Simulation summary

When a Ga<sub>Sn</sub> center in ScCuSnSe<sub>2</sub>Te (Cmcm) (1 in 6) is calculated with HSE, the energy of substitution is 0.19 eV.
When a Ta<sub>Y</sub> center (site 1 of 3) in Y<sub>5</sub>Ag (P4/mmm) (1 in 20) is calculated with r²SCAN (remark: doubtful), the energy of substitution is 1.29 eV.
We ran HSE on a Pt<sub>Ti</sub> center in Ti<sub>2</sub>InN (P6<sub>3</sub>/mmc) (1 in 16) and found that its energy of substitution is 2.22 eV.
When an Au<sub>Pt</sub> center (site 1 of 2) in Pt<sub>4</sub>Cu<sub>3</sub> (R3) (1 in 16) is calculated with HSE, the energy of substitution is 0.36 eV.
When a Na<sub>Cu</sub> center in 2H-YCuO<sub>2</sub> (P6<sub>3</sub>/mmc) (1 in 8) is calculated with GGA-PBEsol, the energy of substitution is -1.20 eV.
When Hg substituting for Tl in RbTlIn2I4 (P2/m) (1 in 4) is calculated with optPBE-vdW (remark: doubtful: it includes the strain energy of another functional's geometry), the energy of substitution is 1.61 eV.
When a Cu<sub>Si</sub> center in B2 FeSi (1 in 16) is calculated with r²SCAN, the energy of substitution is 0.99 eV.
When a Ta<sub>W</sub> center in WMo<sub>5</sub>Co<sub>7</sub> (R3m) (1 in 4) is calculated with SOGGA11 (remark: doubtful: it includes the strain energy of another functional's geometry), the energy of substitution is -0.74 eV.